Calculated properties

When an Al atom (bonded to 3 C) of gaseous trimethylaluminium (AlMe3) (free molecule) is calculated with r²SCAN+rVV10, the d(Al–C) is 1.95 angstrom. When an Al atom (in CH3Al; bonded to C, and to 4 Mo of the surface) of reacted AlHMe2 (split into CH3Al (on Mo), H (on Mo) and CH3 (on Mo)) on Mo(110) (clean surface) (adsorbate coverage of 0.89 per nm²) is calculated with r²SCAN+rVV10 (remark: other products may be lower), the d(Al–C) is 1.95 angstrom, the shortest Al–Mo bond length to the surface is 2.64 angstrom, the longest Al–Mo bond length to the surface is 3.01 angstrom and the height above the topmost non-hydrogen atom of the adsorbate-free surface is 2.1 angstrom. When an Al atom (in CH3Al; bonded to C, and to 2 O of the surface) of the adsorbed product of the step AlMe2* → AlMe* + Me* (earlier: AlMe3 monomer dissociates at its bond to Me) on bare amorphous InGaZnO4 (coverage 0.86 per nm²) is calculated with r²SCAN+rVV10 (remark: one small patch, and a learned potential made the glass; the product may have lower forms), the d(Al–C) is 1.94 angstrom, the shortest Al–O bond length to the surface is 1.69 angstrom, the longest Al–O bond length to the surface is 1.72 angstrom and the height above the topmost non-hydrogen atom of the adsorbate-free surface is -0.3 angstrom. We ran r²SCAN+rVV10 on an Al atom (bonded to 2 C and Cl) of gaseous chlorodiethylaluminium (AlEt2Cl) (free molecule) and found that its d(Al–C) is 1.95 angstrom and its d(Al–Cl) is 2.11 angstrom. We ran r²SCAN+rVV10 on an Al atom (bonded to C, and to 2 O of the surface) of intact adsorbed AlMe on hydroxylated α-Al2O3(0001) slab carrying 15.3 bridging OH groups per square nanometer of surface (adsorbate coverage of 0.73 per nm²) (remark: at best metastable, as a reacted form is lower; a bond of the surface opens) and found that its d(Al–C) is 2.03 angstrom, its aluminum–oxygen bond distance to the surface is 2.05 angstrom and its height above the topmost non-hydrogen atom of the adsorbate-free surface is 1.8 angstrom. When an Al atom (in C2H6Al; bonded to 2 C, and to O and F of the surface) of reacted AlMe3 (split into C2H6Al (on F and O) and CH3 (on Si)) on a-SiO2 (4.1 F/nm²) (adsorbate coverage of 0.69 per nm²) is calculated with r²SCAN+rVV10 (remark: one small patch, and a learned potential made the glass; the surface is metastable, as it has a lower form; other products may be lower), the d(Al–C) is 1.94 angstrom, the aluminum–oxygen bond distance to the surface is 1.73 angstrom, the aluminum–fluorine bond distance to the surface is 2.09 angstrom and the height above the topmost non-hydrogen atom of the adsorbate-free surface is 0.5 angstrom. We ran r²SCAN+rVV10 on an Al atom (in C2H6Al; bonded to 2 C, and to Cl of the surface) of reacted AlMe3 (split into C2H6AlCl (with Cl from the slab, with no bond to the surface) and CH3 (on Si)) on silicon (100) surface in the 2×1 reconstruction with one chlorine atom bonded to each dimer atom (adsorbate coverage of 0.85 per nm²) (remark: other products may be lower) and found that its d(Al–C) is 1.94 angstrom, its aluminum–chlorine bond distance to the surface is 2.12 angstrom and its height above the topmost non-hydrogen atom of the adsorbate-free surface is 2.8 angstrom. We ran r²SCAN+rVV10 on an Al atom (bonded to C and 2 Cl, and to N of the surface) of intact adsorbed AlMeCl2 on β-Si3N4(0001) surface with 6.0 NH2 and 6.0 NH groups per nm² (adsorbate coverage of 0.67 per nm²) and found that its d(Al–C) is 1.95 angstrom, its d_min(Al–Cl) is 2.15 angstrom, its max. Al-Cl bond distance is 2.16 angstrom, its aluminum–nitrogen bond distance to the surface is 1.95 angstrom and its height above the topmost non-hydrogen atom of the adsorbate-free surface is 1.9 angstrom. When an Al atom (in CH3Al; bonded to C, and to 3 Ru of the surface) of reacted AlMe2Cl (split into CH3Al (on Ru), CH3 (on Ru) and Cl (on Ru)) on Ru(0001) (clean surface) (adsorbate coverage of 0.99 per nm²) is calculated with r²SCAN+rVV10 (remark: other products may be lower), the d(Al–C) is 1.95 angstrom, the shortest Al–Ru bond length to the surface is 2.51 angstrom, the longest Al–Ru bond length to the surface is 2.61 angstrom and the height above the topmost non-hydrogen atom of the adsorbate-free surface is 2.0 angstrom. We ran r²SCAN+rVV10 on an Al atom (in CH3AlCl; bonded to C and Cl, and to 2 Ge of the surface) of reacted AlMe2Cl (split into CH3AlCl (on Ge) and CH3 (on Ge)) on bare Ge(100) p(2×2) surface with tilted dimers (adsorbate coverage of 0.78 per nm²) (remark: other products may be lower) and found that its d(Al–C) is 1.95 angstrom, its d(Al–Cl) is 2.13 angstrom, its shortest Al–Ge bond length to the surface is 2.57 angstrom, its longest Al–Ge bond length to the surface is 2.67 angstrom and its height above the topmost non-hydrogen atom of the adsorbate-free surface is 1.5 angstrom.